Computed values

SnSc2Se4 (I-4m2, tetragonal)
functional: PET-MAD-S 1.6 (machine-learned potential)
formation enthalpy: -1.4 eV atom⁻¹

Sr2TiSnO6 (Pmm2, orthorhombic)
functional: PW91
remark: doubtful
hole eff. mass (directional harmonic avg.): 1.129 mₑ

2H-molybdenum ditelluride, uniaxial strain ε = +1% along [11-20]
functional: DFT-HSE06
theoretical bandgap energy: 1.1 eV
expt.: unstrained MoTe2 (2H, P63/mmc): band gap = 1.0 eV

K2PdCl4 (potassium tetrachloropalladate(II)) (P4/mmm, tetragonal)
functional: DFT-r2SCAN
lattice parameter along the a axis: 7.078 Å
lattice parameter c: 4.084 Å
mass density: 2.649 g/cc
mean nearest-neighbour (NN) spacing: 2.581 Å
expt.: a = 7.05, c = 4.11 Å (H1_5 type), density = 2.67 g/cm³ (flotation)

Bi2O3 (bismuth oxide) (Fdd2, orthorhombic), under biaxial strain of +2% in the (010) plane
functional: DFT-PBEsol
lattice parameter along the a axis: 11.08 Å
cell parameter along the b axis: 16.71 Å
lattice parameter c: 3.624 Å
mass density: 9.224 g/cc
mean nearest-neighbour (NN) spacing: 2.203 Å
shortest center-to-vertex distance in the O coordination polyhedron: 2.199 Å
expt.: unstrained Bi2O3 (bismite, P21/c): density = 9 g/cm³

GaAlSb2 (P-4m2)
functional: DFT-PBEsol
cell volume per atom: 29 Å^3/atom

Pt2Pd2GeSi3 (Pm, monoclinic), uniaxial strain ε = -0.75% along [010]
functional: DFT-PBEsol
lattice parameter along the a axis: 5.606 Å
cell parameter along the b axis: 3.544 Å
lattice parameter c: 6.049 Å
mass density: 10.50 g/cc
mean nearest-neighbour (NN) spacing: 2.442 Å
shortest center-to-vertex distance in the Pt coordination polyhedron: 2.406 Å

NbCr3C4 (C2/m, monoclinic), ferromagnetic order
functional: DFT-r2SCAN
magnetic moment: 0.7 μ_B/atom

L21 YAu2In
functional: DFT-r2SCAN
formation enthalpy: -0.8 eV atom⁻¹

ordered Ag2S0.5Se0.5 (Amm2, orthorhombic)
functional: DFT (LDA)
remark: doubtful: it includes the strain energy of another functional's geometry
formation enthalpy: 0.1 eV atom⁻¹

Sc3Ga2N5 (R-3m), on the lattice of Sc3In2N5
functional: WC
electron effective mass m*: 0.48 mₑ

PrNi2Sb2 (I4/mmm, tetragonal), external pressure of 1.5 GPa
functional: DFT-PBE
remark: not the ground state; doubtful: the cells may be in different spin or electronic states, so their differences needn't come from the stated change
magnetic moment: 0.5 μ_B/atom

Cd2Zn2S3Se (P3m1), +3.6% uniaxial strain along [1-100]
functional: Stillinger-Weber (force field)
energy relative to the unstrained structure: 8.876 meV/atom
σ (uniaxial, tension positive): 3.520 GPa

TiMoSSe3 (P3m1)
functional: GFN1-xTB (tight binding)
remark: doubtful: it relaxed to a cell whose proportions differ from the given one's by over 8%
D(E) averaged from about 0.4 eV below to about 0.4 eV above EF: 0.483 states/eV per atom

BaCaMg4As4 (P2/m, monoclinic), under biaxial strain of -2.4% in the (001) plane
functional: DFT-PBEsol
energy relative to the unstrained structure: 9.743 meV/atom
average in-plane stress (tensile positive): -2.689 GPa

suredaite (PbSnS3)
functional: HSE06@PBE
theoretical bandgap energy: 1.7 eV
expt.: band gap = 1.05 eV (orthorhombic)